{"compound": "gold", "system": "-1.5% biaxial strain parallel to (111)", "method": "EAM (force field)", "strain energy per atom [meV/atom]": 4.916, "average in-plane stress (tensile positive) [GPa]": -3.216}